First-principles data

KLaSn₂O₆ in P4/mmm, uniaxially strained by -3% along [001]; SevenNet-l3i5+D3(BJ) (machine-learned potential); total energy per atom referenced to zero strain: 10.69 meV per atom; uniaxial tensile stress (negative in compression): -8.818 GPa
CSi₉ in Cm, uniaxially strained by -1.2% along [001]; SevenNet-0 (machine-learned potential); total energy per atom referenced to zero strain: 1.012 meV per atom; uniaxial tensile stress (negative in compression): -1.488 GPa
Ta₂Nb₄AsP₅ in Imm2, -1.5% (001) biaxial strain; GGA-PBEsol; total energy per atom referenced to zero strain: 8.376 meV per atom; average in-plane stress (tensile positive): -5.713 GPa
Ga₃Al₂Sb₅ in R3m, ε = +3% along [11̄00], all other strain components zero; MACE-MPA-0 (machine-learned potential); total energy per atom referenced to zero strain: 7.327 meV per atom; uniaxial tensile stress (negative in compression): 2.559 GPa
Zn₂SnGeO₆ in R3, -2.4% (0001) biaxial strain; rigid-ion Morse (force field); total energy per atom referenced to zero strain: 16.27 meV per atom; average in-plane stress (tensile positive): -10.73 GPa
NbNO in I4₁md, uniaxially strained by +1% along [110]; WC; total energy per atom referenced to zero strain: 0.714 meV per atom; uniaxial tensile stress (negative in compression): 1.752 GPa
TaNbO5 in Pmn21, +1% uniaxial strain along [001]; GGA-PBE; total energy per atom referenced to zero strain: 0.866 meV per atom; uniaxial tensile stress (negative in compression): 2.067 GPa
CuPt-ordered In₂PAs in R3m, +2% (0001) biaxial strain; MACE-MPA-0 (machine-learned potential); total energy per atom referenced to zero strain: 7.958 meV per atom; average in-plane stress (tensile positive): 2.211 GPa
Sr₂NbTiO₆ in P4/mmm, +0.5% (001) biaxial strain; PET-OMat-S (machine-learned potential); total energy per atom referenced to zero strain: 0.678 meV per atom; average in-plane stress (tensile positive): 1.653 GPa
MgZnCd₂O₄ in Cmc2₁, (010) in-plane biaxial strain of -3.6%, no out-of-plane cell relaxation; GGA-PBEsol; total energy per atom referenced to zero strain: 30.04 meV per atom; average in-plane stress (tensile positive): -9.977 GPa
Zr₃GeO₈ in I4̄2m, uniaxially strained by -1% along [100]; SevenNet-l3i5+D3(BJ) (machine-learned potential); total energy per atom referenced to zero strain: 0.771 meV per atom; uniaxial tensile stress (negative in compression): -2.130 GPa
Li₂CoMn₃O₈ in R3̄m, uniaxially strained by +2% along [112̄0]; MACE-MPA-0 (machine-learned potential); total energy per atom referenced to zero strain: 0.845 meV per atom; uniaxial tensile stress (negative in compression): 1.831 GPa
GeSi7 in R3, +0.8% biaxial strain in the (0001) plane; Tersoff (force field); total energy per atom referenced to zero strain: 1.156 meV per atom; average in-plane stress (tensile positive): 1.245 GPa
Si₂GeSn in Pmm2, -2.4% (001) biaxial strain; GGA-PBE; total energy per atom referenced to zero strain: 11.25 meV per atom; average in-plane stress (tensile positive): -3.025 GPa
GaSe, sheet, +1% uniaxial strain along a shortest lattice vector; DFT-LDA; total energy per atom referenced to zero strain: 0.703 meV per atom; in-plane uniaxial stress (+ tensile, − compressive): 0.746 N/m
Sc₅YN₆ in C2/m, uniaxially strained by +2% along [100]; PET-OMat-S (machine-learned potential); total energy per atom referenced to zero strain: 4.441 meV per atom; uniaxial tensile stress (negative in compression): 5.706 GPa